crystal	symmetry	case	method	E(ε) − E(0) [meV atom⁻¹]	direction-averaged in-plane stress σ_ip (positive for tension) [GPa]
perovskite KZnF3	Pm-3m	+3% biaxial strain in the (001) plane, other dimensions held	r²SCAN	12.27	5.009